Ga₆N₅Sb in Pm, neutral O interstitial, 24-site supercell by rMS-RPBEl → density of states within about 0.4 eV of the Fermi level 0.094 states/eV per atom
(101)-oriented MgSrZn surface in P4/nmm, film thickness 7.9 Å by r2SCAN → mean distance to the nearest neighbour 2.921 Å, distance between the film's outermost nuclei 6.837 Å, shortest distance between two atoms 2.689 Å